Crystal & Space group & System & Method & Result \\
\hline
alpha-Al2O3 & R-3c & Ca on Al's site next to F on O's site, charge +2, spin 1, about C1 symmetry & DD-PBE0 on HSE06 geometries & integrated spin density summed over all Al sites -0.03 electrons; integrated spin density summed over all Ca sites 0.03 electrons; integrated spin density summed over all F sites 0.00 electrons; integrated spin density summed over all O sites 2.01 electrons \\
wurtzite AlN & - & pair made of Li on the Al site and Mg on the Al site ($\mathrm{Li_{Al}}$–$\mathrm{Mg_{Al}}$), defect charge -1, total spin 1, approximate point group Cs & DD-PBE0 on HSE06 geometries & integrated spin density summed over all Al sites 0.01 electrons; integrated spin density summed over all Li sites 0.07 electrons; integrated spin density summed over all Mg sites 0.00 electrons; integrated spin density summed over all N sites 1.92 electrons \\